Computed values

Within SevenNet-l3i5 (machine-learned potential), MgSc$_{2}$O (magnesium scandium oxide) [R3m] is found to have a volume of 17.2 Å³/atom. Within GAM, HgCu$_{2}$SiSeS$_{3}$ [Cm] is found to have a volume of 21.6 Å³/atom. Within DFT-PBEsol, Sn$_{2}$Si$_{2}$CGe$_{3}$ [Pmm2] is found to have a volume of 21.2 Å³/atom. Hf$_{2}$NbV$_{5}$S$_{12}$ (hafnium niobium vanadium sulfide) [P1] was studied in DFT-PBEsol, where its volume equals 18.7 Å³/atom.